DFT results

| compound | space group | theory | result |
|---|---|---|---|
| UBe14C8 | P-3m1 | DFT (r2SCAN) | density ρ 4.50 g cm⁻³; formation energy ΔEcp relative to the most competing phases 22 meV/atom; cohesive energy Ec 5.46 eV per atom; D(EF) 0.04 per eV per atom |
| NiBe | Pm-3m | DFT (PBEsol) | heat of formation -0.49 eV per atom |
| tetragonal ThRuAu | P4/nmm | DFT (PBE) | total magnetic moment per atom 0.00 Bohr magnetons per atom |
| orthorhombic perovskite calcium hafnium sulfide | - | r²SCAN+rVV10 | hole effective mass in the heaviest direction 2.06 mₑ; separation ΔE between the top valence band and the next lower band at the hole band edge 0.20 eV; minimum energy separation to the next conduction band for states near the CBM 0.14 eV; smallest energy separation to the next band among states near the valence band maximum 0.02 eV; energy separation between the CBM and the opposite-spin conduction band edge 0.00 eV; depth of the highest opposite-spin valence state below the valence band maximum 0.00 eV |
| cubic LiNiH3 | Pm-3m | DFT (r2SCAN) | heat of formation -0.29 eV per atom |
| tetragonal Cu2CdTiSe4 | P-42m | r²SCAN+rVV10 | heat of formation -0.62 eV per atom |
| tetragonal LaScSb | I4/mmm | r²SCAN+rVV10 | min(E_non-FM) − EFM 6 meV per magnetic atom |
| monoclinic Hg2Mo4Te3Se5 | Pm | r²SCAN, of the electrons alone, at long wavelengths | linear birefringence 1.228; refraction index 3.745 |